orthorhombic CoNiCu in Imm2, No. 44, +3.6% [010]/[100] shear strain by EAM (force field) → energy relative to the unstrained cell 4.837 meV/atom, shear stress 3.807 GPa
trigonal AlBN<sub>2</sub> in P3m1, No. 156, -1.5% equibiaxial strain in (0001) by PET-MAD-S 1.6 (machine-learned potential) → energy relative to the unstrained cell 7.505 meV/atom, mean in-plane stress, positive in tension -10.12 GPa
rhombohedral Al<sub>8</sub>P<sub>4</sub>Sb<sub>3</sub>As in R3m, No. 160, -4.5% equibiaxial strain in (0001) by HSE06 hybrid DFT (remark: doubtful: it includes the strain energy of another functional's geometry) → energy relative to the unstrained cell 57.26 meV/atom
trigonal Al<sub>2</sub>NP in P3m1, No. 156, +2.25% [0001]/[1-100] shear strain by r2SCAN+D3(BJ) → energy relative to the unstrained cell 1.313 meV/atom, shear stress 1.262 GPa